With r2SCAN meta-GGA, we obtain for Ge on Si's site next to a vacancy of Si in diamond cubic Si [Fd-3m] (charge +2) (remark: such values missed their lab check; one k-point can split like atoms by about 0.3 eV; the frozen core may make Si's shifts 10 to 20% too large) an initial-state Si 2p binding-energy shift from the perfect crystal (mean over 3 atoms 3.0 Å from the defect's centre, the lower in value of 2 sorts there) of 0.59 eV, an initial-state Si 2p binding-energy shift from the perfect crystal (mean over 2 atoms 3.0 Å from the defect's centre, the higher in value of 2 sorts there) of 1.02 eV, an initial-state Si 2p binding-energy shift from the perfect crystal (one atom 3.1 Å from the defect's centre) of 1.29 eV, an initial-state Si 2p binding-energy shift from the perfect crystal (mean over 4 atoms 4.0 Å from the defect's centre, the lower in value of 2 sorts there) of 0.54 eV, an initial-state Si 2p binding-energy shift from the perfect crystal (mean over 2 atoms 4.0 Å from the defect's centre, the higher in value of 2 sorts there) of 0.60 eV and an initial-state Si 2p binding-energy shift from the perfect crystal (mean over 3 atoms 4.8 Å from the defect's centre) of 0.57 eV.
Calculations on the reaction Hf(OtBu)4 → Hf(OtBu)3* + OtBu* (Hf(OtBu)4 = tetrakis(tert-butoxo)hafnium) at a full inhibitor layer of 3-hexyne (bound by hexyne → C6H9* + ½ H2; 3.4 per nm²), less one molecule per cell, on clean (110) surface of tungsten (surface cell area 1.48 nm², p = 10 Pa) with transition-state theory on optB88-vdW//r²SCAN+rVV10 (remark: not checked against measurements; its electronic state is in doubt; with estimated vibrations) yield a log10 of the rate constant of the reaction from the adsorbed state in s⁻¹ (250 °C) of -16.5.
Calculations on gaseous Ru(cod)(CO)3 (cod: 1,5-cyclooctadiene) with PBE0-D3(BJ) yield a shortest Ru-C distance (centre to ligand) of 1.875 Å, a longest Ru-C distance (centre to ligand) of 2.321 Å, an intrinsic atomic orbital charge on the central Ru of 0.61 e and a Bader charge on the central Ru of 0.71 e.
With HSE06 on r²SCAN+rVV10 geometries, we obtain for wurtzite CdSe, 180° domain wall, (11$\bar{2}$0) wall plane (inversion domain boundary of armchair type, +3% equibiaxial strain ⊥ c) (remark: not checked against measurements) a wall energy of 77.6 mJ/m² and a barrier for the whole wall to move one step of 73.3 mJ/m².
Calculations on the reaction AlI* + 2 F* → Al vacancy + AlF2I(g) at a top Al atom (originally bonded to 5 F) on amorphous AlF$_{3}$ (surface area of 1.39 nm² per cell) with HSE06-D3(BJ)//r²SCAN+rVV10 (remark: not checked against measurements; one site of one small amorphous model) yield a desorption energy of the etch product of 3.82 eV.
Calculations on a-In-Ga-O (In:Ga = 3:1) containing an H_i defect (q = -1, O–H group with O–In = 2.14, 2.21, 2.54 Å and H···O = 1.61 Å to the next O) with r2SCAN meta-GGA (remark: a learned potential made the glass; this method's wavenumbers just missed their lab check) yield a harmonic O-H stretch wavenumber of 2953 cm-1, a O-H bond length of 1.002 Å and a Bader charge of H of 0.60 e.
Calculations on Si in place of Al at the 180° domain wall on (21-30) in wurtzite AlN (an IDB* with a kink every 2½ cells, whose step moves those kinks, charge +1, one defect per 123 Å² of wall) with r²SCAN+rVV10 (remark: not checked against measurements) yield a barrier for the same area of wall without the defect of 1.518 eV.
Calculations on interstitial H in 4H-SiC [P63mc] (net spin 0 μB at charge +1 and 1 μB at charge 0) with HISS (remark: one charge is never the lowest (negative U); such values missed their lab check) yield a relaxation energy (charge +1, from the geometry of charge 0) of 2.93 eV.
Calculations on the oxidation of the Si–H bond in SiH$_{2}$F-H by HO$_{2}$⁻ in water (extra explicit H2O: 3, etchant: 1 mol/L, reaction type: multistep oxidation) with r²SCAN-D4/SMD//B3LYP-D4 (remark: this method missed its lab check) yield a Gibbs energy of the reactant complex relative to the separated reactants (25 °C) of 27.0 kJ/mol, a Gibbs energy of the intermediate relative to the separated reactants (adduct, 25 °C) of -35.3 kJ/mol, a Gibbs energy of the second transition state relative to the separated reactants (H-O forms, Si-H breaks, O-O breaks and H transfer, 25 °C) of -15.0 kJ/mol and a Gibbs energy of the product complex relative to the separated reactants (25 °C) of -461.1 kJ/mol.
With harmonic transition-state theory on rev-vdW-DF2, we obtain for the reaction Mo(PhEt)* → Mo(cyclo[C(CHCH3)CHCHCHCHCH])* + H* on Mo(321) (PhEt: ethylbenzene) (remark: this method missed its lab check on barriers; the barrier may be too low, as DFT didn't follow the whole path) a log10 of the forward rate constant in s⁻¹ (200 °C) of 10.0, a log10 of the forward rate constant in s⁻¹ (300 °C) of 10.6, a log10 of the forward rate constant in s⁻¹ (400 °C) of 11.0 and a log10 of the backward rate constant in s⁻¹ (300 °C, per site at unit coverages) of 5.2.
With r²SCAN with HSE06 band edges + a hydrogenic model with r²SCAN's band mass, we obtain for a Si interstitial defect (Si$_\text{i}$) in cubic SrTiO$_{3}$ [Pm$\bar{3}$m] (remark: a lower state may be missing; the host's gap is unsure) a transition level above valence band (+1/0) of 3.33 eV and a transition level below conduction band (+1/0) of 0.00 eV.
Calculations on the gas-phase dissociative ionization e⁻ + SbH2(OiPr) → SbH2⁺ + OiPr + 2 e⁻ with CCSD(T)//ωB97X-D3(BJ) (remark: not checked against measurements) yield a thermochemical threshold energy at 0 K of 11.45 eV.
With transition-state theory on rev-vdW-DF2//r²SCAN+rVV10, we obtain for the reaction Hf(OtBu)4 → C16H35HfO4* + H* (by C-H scission; Hf(OtBu)4 = tetrakis(tert-butoxo)hafnium) at a full inhibitor layer of ethanol (bound by EtOH → C2H5O* + ½ H2; 4.7 per nm²) on bare Cu(111) (1.48 nm² cell, gas at 10 Pa) (remark: not checked against measurements; an unconfirmed saddle; assumes that the H is carried off; the inhibitors move aside, over an unknown barrier; with estimated vibrations) a log10 of the net rate per site in s⁻¹, ignoring competing reactions (150 °C) of -17.3, a log10 of the net rate per site in s⁻¹, ignoring competing reactions (250 °C) of -15.1 and a log10 of the net rate per site in s⁻¹, ignoring competing reactions (350 °C) of -13.5.
With RPBE + transition-state theory with r²SCAN vibrations, we obtain for CaSi$_{2}$ [R$\bar{3}$m] (0.2 at.% Ca-rich) (remark: the same calculation in r2SCAN missed its lab check on diffusion in compounds; a lower path may exist) a Arrhenius activation energy at 300 °C of the net-transport (not tracer) diffusivity of Si (in the basal plane) of 0.29 eV, a log10 of the net-transport (not tracer) diffusivity of Si in cm²/s at 100 °C (in the basal plane) of -8.6, a log10 of the net-transport (not tracer) diffusivity of Si in cm²/s at 300 °C (in the basal plane) of -6.8 and a log10 of the net-transport (not tracer) diffusivity of Si in cm²/s at 400 °C (in the basal plane) of -6.4.
Calculations on baddeleyite-type TiO2 with 3 Zr for Ti in 8 formula units (one special quasirandom structure, stress-free) with r²SCAN+rVV10 (remark: not checked against measurements; these methods wrongly put other TiO2 phases below rutile; the baddeleyite-type cell's phonons weren't tested) yield an energy relative to the rutile phase of -34.2 meV per formula unit.
With rev-vdW-DF2, we obtain for I* on Si-terminated C54-TiSi$_{2}$(111) (Si precoverage 8.8 nm⁻²) (in-plane cell area 1.36 nm²) (remark: this method missed its lab check on clean surfaces) an adsorption energy (negative if bound) of -2.25 eV and a change in adsorption energy from the clean surface (positive if weaker) of 0.21 eV.